r²SCAN+rVV10 gives Mn_6/InP(110) (clean surface) (remark: this method missed its lab check; reactions weren't searched for, so a lower one may exist) an energy of a form that breaks surface bonds, relative to the lowest intact form of -1.59 eV.
LAK on r²SCAN geometries predicts that an H atom (neighbours Ga at 1.70 Å (which has 3 O), Zn at 1.74 Å (2 O); nearest O at 2.56 and 2.90 Å) at an O vacancy holding one H (charge 0; as H on metal; the missing O was bonded to 2 Ga and 1 Zn; nearest metals Zn at 1.6 Å, Ga at 1.9 Å, Ga at 2.1 Å, Zn at 3.1 Å and Zn at 3.5 Å) in amorphous Ga-Zn oxide (Ga:Zn = 1:2) (remark: not checked against measurements; a learned potential made the glass; this form is never the stable one in HSE06) has an isotropic ¹H hyperfine coupling of 103 MHz, a principal ¹H hyperfine value (smallest in size) of 98.0 MHz, a principal ¹H hyperfine value (middle in size) of 100 MHz and a principal ¹H hyperfine value (largest in size) of 111 MHz.
RPBE//rev-vdW-DF2 gives the reaction Mo(CH2CHCH2)Cp(CO)2* → Mo(cyclo[CCHCHCHCH])(CH2CHCH2)(CO)2* + H* on Mo(110) precovered with 4.6 O per nm² (1.75 nm² surface supercell) (remark: the barrier may be too high, as the path starts above the reactants' lowest state; any barrier to entering the layer is left out) an energy of the transition state relative to the gas-phase reactant of 0.22 eV.
RPBE//r²SCAN+rVV10 predicts that the reaction ZnEt2 → ZnEt* + Et* (dissociative adsorption) on monolayer MoS2, with one top S in 16 missing (1.40 nm² cell) (remark: r2SCAN+rVV10 missed its lab check on barriers) has an activation barrier (from the adsorbed state) of 1.77 eV, a transition-state energy (relative to the separated reactants) of 2.14 eV and an overall barrier (largest rise from any state to a later one) of 2.17 eV.
r²SCAN+rVV10//rev-vdW-DF2 predicts that adsorbed CH3OH splitting into adsorbed CH3 and OH on Ru(10-15) predosed with 1.8 (Cp) per nm² (1.69 nm² surface supercell) (remark: not checked against measurements) has a reaction energy (each species adsorbed separately) of -1.85 eV.
PBEsol (partly with r²SCAN force constants) + T-matrix and Boltzmann transport gives an O-on-Sb substitution (O(Sb)) in AlSb in F-43m (charge state +1, off-center O, free-carrier scattering neglected) (remark: the same calculation in r2SCAN missed its lab check on dopants that give free carriers; the defect's scattering is probably a little low; rough, as it's largely extrapolated to long waves) a lattice thermal conductivity at 300 K (1e21 defects/cm³) of 3.54 W/(m K).
TASK gives the SiO2/4H-SiC(11-20) interface with one nearby Si atom replaced by C (d = 0.6 Å from interface 2 into a-SiO2, first shell 1 C / 3 O) (remark: one site in one model; the same calculation in HSE06 missed its lab check) a transition level above valence band of 4H-SiC (+2/0) of 0.07 eV.
HISS predicts that Ga-on-Si substitution near the SiO2/polar GaN interfaces (1.3 Å inside the a-SiO2 layer, measured from interface 2 with the N-face (000-1) of GaN, site bonded to 1 N atoms and 3 O atoms) (remark: one site in one model; a metastable level in HSE06; the same calculation in HSE06 missed its lab check) has a transition level above valence band of GaN (0/-1) of 0.87 eV.
r2SCAN meta-GGA gives the Be-P pair (Be(Ga)–P(N)) in α-GaN (charge 0, Cs symmetry, local vibrational mode: the 5th highest of 6, in a phonon gap) (remark: its lab check passed, but had no case like this) a harmonic wavenumber of 412 cm-1.
r²SCAN ΔSCF gives a Hg-on-Si substitution (Hg(Si)) in 4H-SiC in P6_3mc (4H polytype, charge -2, on the Si site with 4 C at 1.89 to 1.90 Å, atom: C with 3 Si at 1.80 to 1.81 Å and 1 Hg at 2.18 Å, 2.2 Å from the defect) (remark: such values missed their lab check) a core-level C 1s binding-energy shift (relative to the same site in the perfect crystal) of -1.74 eV, a core-level C 1s binding-energy shift (relative to the mean over C's sites in the perfect crystal) of -1.72 eV, an initial-state part of the C 1s shift (relative to the same site in the perfect crystal) of -1.55 eV and a final-state (screening) part of the C 1s shift (relative to the same site in the perfect crystal) of -0.19 eV.
r²SCAN-D4//ωB97X-D3(BJ) predicts that the gas-phase protolysis Ta(NH2)2Br3 + NH3 → Ta(NH2)3Br2 + HBr (remark: the same calculation in ωB97M-V missed its lab check on transition metals' reaction enthalpies) has a reaction enthalpy at 298 K of 53.9 kJ/mol.
DFT (PBEsol) predicts that Ba/Nb-codoped HfO2 in the antipolar Pbca phase, 3.12 cation% Ba and 6.25 cation% Nb (fully relaxed, single Hf29Nb2BaO64 SQS) (remark: not checked against measurements) has an energy relative to the polar Pca21 phase of -17.4 meV per formula unit.
HSE06 hybrid DFT predicts that a regular Si-Si bond with added Cl near the interface of SiO2 on Si(001) (model 2) (1.9 Å into the Si from interface 1) (remark: one site in one model; the defect moves or rebonds away from this site; its rebonding leaves an atom further out short of a bond; not checked against measurements) has a binding energy (positive if bound) relative to a free Cl atom (charge 0 before and after) of 1.53 eV and a binding energy (positive if bound) relative to a free Cl atom (Fermi level at mid-gap of Si) of 1.53 eV.
transition-state theory with Eckart tunneling on r²SCAN-D4//ωB97X-D3(BJ) predicts that ZrCl4 + SiF4 → ZrCl3F + SiClF3 (gas-phase ligand exchange) (remark: not checked against measurements; part of the path wasn't followed, so the barrier may be higher) has a log10 of the rate constant in cm³ molecule⁻¹ s⁻¹ (100 °C, high-pressure limit) of -23.1, a log10 of the rate constant in cm³ molecule⁻¹ s⁻¹ (200 °C, high-pressure limit) of -21.2, a log10 of the rate constant in cm³ molecule⁻¹ s⁻¹ (300 °C, high-pressure limit) of -19.9 and a log10 of the rate constant in cm³ molecule⁻¹ s⁻¹ (400 °C, high-pressure limit) of -18.9.
r²SCAN with semicore states predicts that a Zn atom (bonded to 4 O at 1.89 to 2.08 Å) in amorphous multicomponent oxide with In, Ga and Zn cations in a mole ratio of 1:1:2 (sample 8, generated by quenching, no defect introduced) (remark: such values missed their lab check; a learned potential made the glass) has a quadrupole coupling C_Q of ⁶⁷Zn of 21.9 MHz.
ωB97M-V/SMD//B3LYP-D4 with no outer waters predicts that the aqueous conversion of [Zr(C4H3O6)(OH)2(H2O)2]⁻ (distorted pentagonal bipyramidal, singlet, ligand bound by 1 alcohol O, 1 alcohol OH and 1 carboxyl O, protonated at coordinated alcohol O) to [Zr(C4H4O6)(OH)3]⁻ (octahedral, singlet, ligand bound by 1 alcohol OH and 2 carboxyl O, protonated at alcohol O and coordinated alcohol O) (balanced by liquid water; ligand, in any protonation state: L-tartrate) (remark: not checked against measurements) has a standard Gibbs energy change at 25 °C of -21.4 kJ/mol.
rev-vdW-DF2 gives the reaction HCOOH* → CHOH* + O* on Ir(111) precovered with 1.2 (EtCp) per nm² (1.61 nm² cell) (remark: this method missed its lab check on clean surfaces' barriers; the clean surface's cell may differ in width) an energy of the transition state less that on the clean surface, both relative to the gas of -0.07 eV.
r²SCAN+rVV10 gives one Cr atom on free-standing pristine monolayer 1H-MoS2, at 6% biaxial tension (at the transition state for passing through) a deformation energy of the sheet of 3.25 eV.
G0W0@ωB97X-D3(BJ)//ωB97X-D3(BJ) predicts that gaseous TiCl(OEt) (name: chloro(ethoxo)titanium) (remark: not checked against measurements) has a binding energy of occupied level 13 (counted from the highest, with levels of like energy grouped) of 23.6 eV, a binding energy of occupied level 14 (counted from the highest, with levels of like energy grouped) of 24.1 eV and a binding energy of occupied level 15 (counted from the highest, with levels of like energy grouped) of 30.4 eV.
HSE06 on r²SCAN geometries predicts that an O atom (bonded to 3 In and 1 Zn; 3.84 Å from the defect) at interstitial H (charge -1; as a hydroxyl; nearest metals Zn at 2.5 Å, Zn at 2.5 Å, In at 2.6 Å, In at 2.9 Å and In at 3.1 Å) in amorphous ternary oxide containing indium and zinc in a mole ratio of 1 to 1 (remark: such values missed their lab check; a learned potential made the glass; it may ionize in a larger cell; metals trap two of the electrons, and in HSE06 such forms are almost never as stable as charge +1; includes a lasting rearrangement of the glass; the sign means little, as η is near 1) has a quadrupole coupling C_Q of ¹⁷O of 2.08 MHz.
r²SCAN+rVV10 gives a polar Pca2_1 Hf0.5Zr0.5O2(001) slab between two RuAl(110) electrodes held at the same potential (8 cation planes thick, ordered alloy, CsCl-type RuAl strained to fit the film, abrupt single-domain model, polarization counted from cubic fluorite, with 1/2 O removed and 1/2 N added for each outermost cation at its top interface, polarized away from the top interface, at the interface that the polarization points toward) (remark: not checked against measurements; the film reconstructed here) a distance from the film's outermost cations to the electrode's first plane of 2.43 Å, a buckling of the electrode's first plane of 0.52 Å, a Bader charge of the nearer half of the electrode of 0.52 e/nm², a mean Bader charge of the film's outermost O of -1.38 e and a greatest height of the film's O beyond its outermost cations of 0.91 Å.
HSE06 hybrid DFT predicts that a near-interface O_i at the GaN(0001)/Al2O3 interface (5.9 Å into the GaN from interface 1, the Ga face, (0001), of GaN against Al2O3, bonded to 4 Ga at charge +2, bonded to 3 Ga + 1 N at charge 0) (remark: one site in one model; the defect moves or rebonds away from this site) has a net spin moment (charge state +1) of 1 μB, a length of the O atom's shortest bond, to Ga (charge state +1) of 1.969 Å, an intrinsic atomic orbital (IAO) charge of the O atom (charge state +1) of -0.70 e and a largest Hirshfeld spin of one atom, on N (charge state +1) of 0.38 μB.
r2SCAN meta-GGA gives an interstitial Cl atom (Cl(i)) in rutile TiO2 (remark: the guest may have taken a host atom's site) a distance from the Cl atom to its nearest neighbour, O (charge +5) of 1.49 Å.
RPBE on r²SCAN geometries predicts that an Ga atom occupying an Ru site in amorphous Ru50Zr50 (mean value over the sites sampled) (remark: not checked against measurements; a learned potential made the glass) has a substitution energy (against bulk Ga and bulk Ru) of -0.49 eV.
PW6B95-D3(BJ)//ωB97X-D3(BJ) gives the gas-phase ligand exchange Rh(acac)(cod) + AlCl3 → Rh(cod)Cl + Al(acac)Cl2 (acac: acetylacetonate, cod: 1,5-cyclooctadiene) (remark: not checked against measurements) a reaction enthalpy at 298 K of -93.0 kJ/mol.
HSE06 on r²SCAN geometries gives a Ga atom (bonded to 4 O; 2.76 Å from the defect) at interstitial H (charge -1; as H on metal; nearest metals Ga at 1.8 Å, In at 1.9 Å, Ga at 2.8 Å, Ga at 3.0 Å and Zn at 3.2 Å) in amorphous multicomponent oxide with In, Ga and Zn cations in a mole ratio of 1:4:1 (remark: such values missed their lab check; a learned potential made the glass; usually not the lowest form at this charge) a quadrupole coupling C_Q of ⁷¹Ga of 13.6 MHz.
r²SCAN molecular dynamics gives one impact of a neutral 50 eV Ar atom on Si(100)-(2×1), with one F on each dimer atom (incident at 55° from the normal, on a line that passes 1.84 Å from F 1.5 Å above the top and 1.23 Å from F 1.5 Å above the top, slab at 0 K, depths below the host's highest atom, negative above it) (remark: one trajectory, not a mean) a gain in potential energy (at 0.8 fs) of -0.02 eV, a gain in potential energy (at 5 fs) of 0.00 eV, a gain in potential energy (at 9.2 fs) of 0.11 eV, a gain in potential energy (at 13.4 fs) of 0.56 eV, a gain in potential energy (at 17.6 fs) of 1.66 eV and a gain in potential energy (at 21.9 fs) of 2.05 eV.
HISS + one-dimensional multiphonon theory with HSE06 coupling predicts that the Mo-vacancy pair (Mo(In)–V(In)) in bixbyite In2O3 in Ia-3 (on In bonded to 6 O at 2.19 Å on average and In bonded to 6 O at 2.19 Å on average, magnetization 0 μB per cell at charge +2 and 1 μB per cell at charge +1, not the lowest-energy form at charge +1) (remark: one charge is never the lowest (negative U); other routes probably dominate; such values missed their lab check badly, and real capture can be far faster) has a direct multiphonon capture cross-section at 300 K (electron capture at charge +2) of 1.1e-16 cm².
r2SCAN meta-GGA predicts that NiAl in Pm-3m (under (110)[1-10] shear, all other stress components relaxed) (remark: past the first instability in r2SCAN) has a shortest Ni-Ni distance (among the unstrained crystal's neighbours, at the highest stress) of 2.48 Å, a longest Ni-Ni distance (among the unstrained crystal's neighbours, at the highest stress) of 3.97 Å, a shortest Al-Al distance (among the unstrained crystal's neighbours, at the highest stress) of 2.48 Å, a longest Al-Al distance (among the unstrained crystal's neighbours, at the highest stress) of 3.97 Å, a shortest Ni-Al distance (among the unstrained crystal's neighbours, at the highest stress) of 2.48 Å and a longest Ni-Al distance (among the unstrained crystal's neighbours, at the highest stress) of 2.85 Å.
PBEsol ΔSCF on r²SCAN+rVV10 geometries predicts that an I atom (in HfI3; bonded to Hf) of reacted HfI4 (split into HfI3 (on Co and Si) and I (on Co and Si)) on bare CoSi2(111), ending in a Si-Co-Si trilayer (coverage 0.91 per nm²) (remark: not checked against measurements; other products may be lower) has a core-level I 3d5/2 binding-energy shift (relative to I bonded to Hf in gaseous HfI4, after adding the adsorbate-free surface's work function) of -2.11 eV.
r2SCAN meta-GGA gives a La-on-Zr substitution (La(Zr)) in zircon (ZrSiO4) (charge -1, atom: Zr with 8 O at 2.12 to 2.39 Å, 3.7 Å from the defect) a Bader charge of Zr (ground state) of 2.75 e and a change in the Bader charge of Zr (from the perfect crystal) of 0.00 e.
transition-state theory on r²SCAN+rVV10 predicts that a single Au adatom on Al(111) with both in-plane lattice constants reduced by 1.5% (remark: not checked against measurements; only a scale, as the barrier is under 3 kT) has a rate per path of hopping in the easiest direction (250 °C) of 8e+10 s⁻¹ and a rate per path of hopping in the easiest direction (400 °C) of 1.5e+11 s⁻¹.